DFT results

1. low-density non-crystalline InGaZnO4 (mass density 4.75 g/cm³), O atom (bonded to 2 In and 2 Ga; 3.91 Å from the defect) at interstitial H (charge -1; as H on metal; nearest metals Ga at 1.6 Å, In at 2.9 Å, Zn at 2.9 Å, In at 3.1 Å and Zn at 3.1 Å): r²SCAN (remark: such values missed their lab check; a learned potential made the glass; the structure isn't a minimum in HSE06; usually not the lowest form at this charge; includes a lasting rearrangement of the glass) quadrupole coupling C_Q of ¹⁷O -3.51 MHz, field-gradient asymmetry η 0.62